Calculated properties

Within r²SCAN+rVV10, a freestanding (001)-oriented Hf0.5Zr0.5O2 thin film 6 cation layers thick, cut from the ferroelectric orthorhombic Pca2_1 phase (polar c axis, alternating Hf/Zr planes, F⁻ and H⁺ added to the positive and negative faces respectively, 1 of each per 26 Å² surface cell) (remark: not checked against measurements) is found to have an effective co-ordination number of cation layer 1, counting inwards from the face with positive bound polarisation charge of 5.3, an effective co-ordination number of cation layer 2, counting inwards from the face with positive bound polarisation charge of 6.9, an effective co-ordination number of cation layer 3, counting inwards from the face with positive bound polarisation charge of 6.8, an effective co-ordination number of cation layer 4, counting inwards from the face with positive bound polarisation charge of 6.8, an effective co-ordination number of cation layer 5, counting inwards from the face with positive bound polarisation charge of 6.7 and an effective co-ordination number of cation layer 6, counting inwards from the face with positive bound polarisation charge of 5.7.
a free-standing (101) film of 5 cation layers cut from tetragonal (P42/nmc) ZrO2 (indexed on a 3.6 × 3.6 × 5.2 Å cell, with 2 H2O taken up on each face per 45 Å² cell) was studied in r²SCAN+rVV10 (remark: not checked against measurements), where its effective coordination number (ECoN) of cation layer 1, counted from the surface (average of the two surfaces) equals 5.8, its effective coordination number (ECoN) of cation layer 2, counted from the surface (average of the two surfaces) equals 6.3 and its effective coordination number (ECoN) of cation layer 3, counted from the surface (average of the two surfaces) equals 6.4.
Within r²SCAN+rVV10, a free-standing (001) slab of monoclinic (P21/c) HfO2 with 8 cation layers (without adsorbed species) (remark: not checked against measurements) is found to have an effective coordination number (ECoN) of cation layer 1, counted from the surface (average of the two surfaces) of 4.9, an effective coordination number (ECoN) of cation layer 2, counted from the surface (average of the two surfaces) of 6.4, an effective coordination number (ECoN) of cation layer 3, counted from the surface (average of the two surfaces) of 6.6 and an effective coordination number (ECoN) of cation layer 4, counted from the surface (average of the two surfaces) of 6.7.